Simulation summary

Crystal  Symmetry  Method  Average nearest-neighbour interatomic distance [Å]
NiWF6  R-3, rhombohedral  DFT-PBEsol  1.950